Calculations on Cu6BiSn intermetallic (space group No. 187) with GAM yield a density of states N(E) averaged over approximately E_F ± 0.2 eV of 0.254 states/eV per atom.